compound & system & functional & remark & result \\
\hline
the aqueous cleavage of the Si-O bond of Si(CH=CH2)(CH3)2-OSiH3 (a cluster model of a silylated oxide or low-k film) by H3PO4 & 3 further explicit waters, etchant at 1 mol/L, direct path with no adduct & ωB97M-V/SMD//B3LYP-D4 & this method missed its lab check & complexation free energy at 25 °C (reactant complex minus separated reactants) 27.2 kJ mol⁻¹; ΔG$_{TS}$ vs. isolated reactants (Si–O formation + Si–O scission + 3 H transfers, T = 25 °C) 96.6 kJ mol⁻¹; relative Gibbs energy of the post-reaction complex (25 °C, separated reactants as zero) 17.3 kJ mol⁻¹ \\
aqueous cleavage of the Ge-Ge bond of Ge(OH)-Ge at a corner of a ten-atom cage cut from germanium and capped with H, as on a (111) face (a cluster model of germanium) by HF & explicit solvation by 3 further H2O, 1 mol dm⁻³ etchant, by an associative mechanism & PBE0-D3(BJ)/SMD//B3LYP-D4 & this method missed its lab check & complexation free energy at 25 °C (reactant complex minus separated reactants) 10.3 kJ mol⁻¹; Gibbs free energy of the first transition state (Ge-F bond formation) relative to the separated reactants at 25 °C 103.2 kJ mol⁻¹; G(first intermediate, adduct) − G(separated reactants) at 25 °C 91.2 kJ mol⁻¹; G(INT2) − G(separated reactants) at 25 °C (bond broken, new group on the center) 130.3 kJ mol⁻¹; free energy of the third activated complex (H transfer) relative to the sum of the individual reactant free energies at 25 °C 129.5 kJ mol⁻¹; relative Gibbs energy of the post-reaction complex (25 °C, separated reactants as zero) 27.3 kJ mol⁻¹ \\
the aqueous cleavage of the Ti-O bond of Ti(OH)2F-OTi(OH)3 (a cluster model of TiO2) by OH⁻ & 3 further explicit waters, etchant at 1 mol/L, hydrolysis & r²SCAN-D4/SMD//B3LYP-D4 & this method missed its lab check; includes the metal's uptake of water; the metal may hold too few waters; forms with a further bridge, which can be much lower, were left out & complexation free energy at 25 °C (reactant complex minus separated reactants) -50.5 kJ mol⁻¹; G(TS) − ΣG(isolated reactants) for Ti–O bond cleavage at 25 °C -19.8 kJ mol⁻¹ \\
GeH(SiH$_{3}$)$_{2}$-H cluster modelling SiGe, with its Ge-H bond oxidized by CH3C(O)OOH + HF in aqueous solution & microsolvated by 3 additional waters, 1 M etchant with its components preassociated, oxidation in a single step & ωB97M-V/C-PCM//B3LYP-D4 & this method missed its lab check & complexation free energy at 25 °C (reactant complex minus separated reactants) 35.3 kJ mol⁻¹; relative Gibbs energy of the post-reaction complex (25 °C, separated reactants as zero) -332.9 kJ mol⁻¹ \\
H$_{3}$O⁺-promoted hydrolysis of the Si–F bond of Si(OH)$_{3}$-F in aqueous acid & explicit solvation by 2 further H2O, 1 mol dm⁻³ etchant, by an associative mechanism & ωB97M-V/SMD//B3LYP-D4 & this method missed its lab check; probably too high, as the hydronium must stay beside the bond & complexation free energy at 25 °C (reactant complex minus separated reactants) 23.6 kJ mol⁻¹; Gibbs free energy of the first transition state (Si-O bond formation) relative to the separated reactants at 25 °C 55.2 kJ mol⁻¹; Gibbs free energy of the intermediate (adduct) relative to the separated reactants at 25 °C 54.2 kJ mol⁻¹; free energy of the second transition state (Si–F bond breaking and 2 hydrogen transfers) with respect to the isolated reactants at 25 °C 87.7 kJ mol⁻¹; relative Gibbs energy of the post-reaction complex (25 °C, separated reactants as zero) 64.1 kJ mol⁻¹ \\
the aqueous cleavage of the Si-O bond of Si(OH)2-O in the ring Si(OH)2O(SiH2O)2 (a cluster model of strained SiO2) by H3PO4 with H3O⁺ & 3 further explicit waters, etchant at 1 mol/L, its parts already together, associative path & LC-ωPBE-D3(BJ)/SMD//B3LYP-D4 & this method missed its lab check & complexation free energy at 25 °C (reactant complex minus separated reactants) 30.8 kJ mol⁻¹; Gibbs free energy of the first transition state (Si-O bond formation) relative to the separated reactants at 25 °C 62.2 kJ mol⁻¹; G(first intermediate, adduct) − G(separated reactants) at 25 °C 52.0 kJ mol⁻¹; G(TS2, 2 H transfers) − G(separated reactants) at 25 °C 63.3 kJ mol⁻¹; G$_{rel}$ of intermediate 2 (adduct, 25 °C, reference: reactants at infinite separation) 54.6 kJ mol⁻¹; Gibbs free energy at 25 °C of the 3rd activated complex (Si-O bond scission plus 2 hydrogen transfers) minus that of the isolated reactants 64.7 kJ mol⁻¹ \\
the aqueous cleavage of the Si-N bond of SiF3-NHSiH3 (a cluster model of silicon nitride) by OH⁻ & no further explicit waters, etchant at 1 mol/L, associative path & DLPNO-CCSD(T)/CBS//B3LYP-D4 plus ωB97M-V/SMD solvation & this method missed its lab check; with so few waters the separated reactants lie too high, so the etchant seems too reactive & complexation free energy at 25 °C (reactant complex minus separated reactants) -45.8 kJ mol⁻¹; ΔG at 25 °C from the separated reactants to the first transition state (Si–O bond formation with hydrogen transfer) 10.9 kJ mol⁻¹; Gibbs free energy of the intermediate (adduct) relative to the separated reactants at 25 °C -125.9 kJ mol⁻¹; ΔG(separated reactants → TS2) for Si–N bond cleavage with transfer of hydrogen at 25 °C -6.7 kJ mol⁻¹; relative Gibbs energy of the post-reaction complex (25 °C, separated reactants as zero) -102.7 kJ mol⁻¹ \\
aqueous cleavage of the Ge-O bond of Ge(GeH3)(OH)2-OGeH3 (a cluster model of germanium's native oxide) by HF with H3O⁺ & extra explicit H2O: 3, etchant: 1 mol/L, preassociated, mechanism: associative & LC-ωPBE-D3(BJ)/SMD//B3LYP-D4 & this method missed its lab check & complexation free energy at 25 °C (reactant complex minus separated reactants) 19.2 kJ mol⁻¹; ΔG at 25 °C from the separated reactants to the first transition state (Ge–F bond formation with hydrogen transfer) 28.4 kJ mol⁻¹; G(first intermediate, adduct) − G(separated reactants) at 25 °C 4.5 kJ mol⁻¹; Gibbs free energy of the second transition state (H transfer) relative to the separated reactants at 25 °C 13.5 kJ mol⁻¹; G$_{rel}$ of intermediate 2 (adduct, 25 °C, reference: reactants at infinite separation) 16.9 kJ mol⁻¹; G$_{rel}$ of the 3rd TS (Ge-O bond-breaking step, T = 25 °C, zero at isolated reactants) 20.8 kJ mol⁻¹ \\
solution-phase oxidation by HO$_{2}$⁻ of the Si–Ge linkage in Si(OH)F$_{2}$–GeH$_{3}$ (a cluster mimicking SiGe, with water as solvent) & 1 M etchant, +3 explicit H2O, multi-step oxidation & LC-ωPBE-D3(BJ)/SMD//B3LYP-D4 & this method missed its lab check & complexation free energy at 25 °C (reactant complex minus separated reactants) -32.9 kJ mol⁻¹; Gibbs free energy of the intermediate (adduct) relative to the separated reactants at 25 °C -33.3 kJ mol⁻¹; Gibbs free energy change from the free reactants to the second transition state (Ge–O bond forms as the Si–Ge and O–O bonds break and hydrogen is transferred) at 25 °C 10.0 kJ mol⁻¹; relative Gibbs energy of the post-reaction complex (25 °C, separated reactants as zero) -502.0 kJ mol⁻¹ \\
wet-etch step in which aqueous OH⁻ breaks the Ge-O bond of the GeO$_{2}$ cluster model Ge(OH)$_{3}$-OGe(OH)$_{3}$ & explicit solvation by 4 further H2O, 1 mol dm⁻³ etchant, by an associative mechanism & r²SCAN-D4/SMD//B3LYP-D4 & this method missed its lab check & complexation free energy at 25 °C (reactant complex minus separated reactants) -36.1 kJ mol⁻¹; ΔG at 25 °C from the separated reactants to the first transition state (Ge–O bond formation with hydrogen transfer) -25.6 kJ mol⁻¹; Gibbs free energy of the intermediate (adduct) relative to the separated reactants at 25 °C -40.8 kJ mol⁻¹; free energy of the second transition state (Ge–O bond breaking) relative to the isolated reactants at 25 °C -9.8 kJ mol⁻¹; relative Gibbs energy of the post-reaction complex (25 °C, separated reactants as zero) -36.4 kJ mol⁻¹ \\
aqueous-phase Si–N bond breaking by HF in silicon nitride modeled by the SiF$_{3}$-NHSiH$_{3}$ cluster & explicit solvation by 4 further H2O, 1 mol dm⁻³ etchant, by an associative mechanism & r²SCAN-D4/SMD//B3LYP-D4 & this method missed its lab check & complexation free energy at 25 °C (reactant complex minus separated reactants) 25.9 kJ mol⁻¹; ΔG at 25 °C from the separated reactants to the first transition state (Si–F bond formation with hydrogen transfer) 25.0 kJ mol⁻¹; G(first intermediate, adduct) − G(separated reactants) at 25 °C -12.8 kJ mol⁻¹; Gibbs free energy of the second transition state (H transfer) relative to the separated reactants at 25 °C -11.8 kJ mol⁻¹; G$_{rel}$ of intermediate 2 (adduct, 25 °C, reference: reactants at infinite separation) -21.9 kJ mol⁻¹; relative Gibbs energy of the third transition state (Si-O bond formation, 25 °C, separated reactants = 0) -8.6 kJ mol⁻¹ \\
H$_{3}$PO$_{4}$-assisted hydrolysis of the Si–N bond of Si(NH$_{2}$)$_{2}$-NH in the Si(NH$_{2}$)$_{2}$NH(SiH$_{2}$NH) ring (a silicon nitride cluster model) in aqueous solution & explicit solvation by 3 further H2O, 1 mol dm⁻³ etchant, by an associative mechanism & ωB97M-V/SMD//B3LYP-D4 & this method missed its lab check & complexation free energy at 25 °C (reactant complex minus separated reactants) -1.3 kJ mol⁻¹; Gibbs free energy of the first transition state (Si-O bond formation) relative to the separated reactants at 25 °C 7.9 kJ mol⁻¹; G(first intermediate, adduct) − G(separated reactants) at 25 °C 0.8 kJ mol⁻¹; G$_{rel}$ of intermediate 2 (adduct, 25 °C, reference: reactants at infinite separation) -26.6 kJ mol⁻¹; free energy of the third activated complex (H transfer) relative to the sum of the individual reactant free energies at 25 °C -25.1 kJ mol⁻¹; relative Gibbs energy of intermediate 3 (adduct, 25 °C, separated reactants = 0) -54.4 kJ mol⁻¹ \\